Calculated properties

PBEsol on HSE06 geometries predicts that a Fe atom occupying a Zr lattice site in baddeleyite (ZrO2) (charge 0, spin 2, about C1 symmetry, nucleus: Zr with 7 O at 2.04 to 2.27 Å, 3.15 Å from the atom with the most spin) (remark: hardly checked against measurements for such a metal; the ground state is unsure; the isotropic part lacks core polarization) has an axial ⁹¹Zr hyperfine coupling b (A∥ = a + 2b) of -0.79 MHz.

r²SCAN+rVV10//rev-vdW-DF2 predicts that the dissociation of adsorbed CH2CH into adsorbed CH2C and H on Ni/Si-terminated NiSi(010) (b < a < c setting) (remark: the same calculation in rev-vdW-DF2 missed its lab check; the barrier may be too low, as DFT didn't follow the whole path) has an activation barrier from the adsorbed reactant of 1.04 eV.

ωB97M-V/SMD//B3LYP-D4 with no outer waters predicts that [Co(HSO4)(H2O)5]+ in water (octahedral, quartet, ligand bound by 1 sulfuryl O, protonated at sulfuryl O; ligand, in any protonation state: sulfate) has a Wiberg bond order from Co to the ligand's sulfuryl O of 0.17, a lowest Wiberg bond order from Co to water of 0.14 and a highest Wiberg bond order from Co to water of 0.17.

scalar-relativistic LDA gives a single gas-phase pair of neutral Xe and Ba atoms (lowest electronic state found, relative to the separate atoms) (remark: not checked against measurements) an interaction energy (1.4 Å apart) of 91.87 eV, an interaction energy (1.5 Å apart) of 67.60 eV, an interaction energy (1.6 Å apart) of 49.99 eV, an interaction energy (1.8 Å apart) of 26.15 eV, an interaction energy (2 Å apart) of 13.64 eV and an interaction energy (2.2 Å apart) of 7.052 eV.